Computed values

## La₂O₉Ti₃Y (P4/mmm)
DFT (LDA) results
DOS within ~0.4 eV of EF: 0.351 states/eV per atom

## Mo₄Se₃Te₅ (Pm), +3% uniaxial deformation along [010], cell otherwise fixed
DFT (LDA) results
remark: doubtful: the average over energy may be far from the value at the Fermi level itself, and can even change the other way
DOS within ~0.4 eV of EF: 0.388 states/eV per atom